Mo<sub>2</sub>RuNi [Pmmm, No. 47] by LDA (remark: doubtful: it includes the strain energy of another functional's geometry) => relative energy vs. the P4/mmm polymorph 48.40 meV per atom
TaPt [R-3m, No. 166] by LDA (remark: doubtful: it includes the strain energy of another functional's geometry) => relative energy vs. the P4/mmm polymorph 315.1 meV per atom
RhPt [R-3m, No. 166] by WC (remark: doubtful: it includes the strain energy of another functional's geometry) => relative energy vs. the P4/mmm polymorph 10.51 meV per atom
ordered Mg<sub>0.5</sub>Zn<sub>0.5</sub>O [P3m1, No. 156] by r2SCAN0 (remark: doubtful: it includes the strain energy of another functional's geometry) => relative energy vs. the P4/mmm polymorph 12.99 meV per atom